## OH-terminated amorphous HfO2 (6.7 OH nm⁻²), reaction O-H* + Hf(NMe2)4 → O-Hf(NMe2)3* + HNMe2 (Hf(NMe2)4 = tetrakis(dimethylamido)hafnium) at a full inhibitor layer of benzoic acid (bound by PhCOOH + OH* → C7H5O2* + H2O; 5.0 per nm²), less one molecule per cell,, at a gas pressure of 10 Pa, in a 1.19 nm² simulation cell
transition-state theory on r2SCAN+rVV10 results
remark: not checked against measurements; a higher saddle may lie on the way; a surface atom is drawn up, over an unknown barrier; an unconfirmed saddle; one patch of a glass that a learned potential made; the inhibitors move aside, over an unknown barrier; with estimated vibrations
log10 of the prefactor of the reaction from the adsorbed state in s⁻¹ at 250 °C: 9.9
decadic logarithm of the rate coefficient in s⁻¹ for reaction out of the adsorbed state at 250 °C: -15.1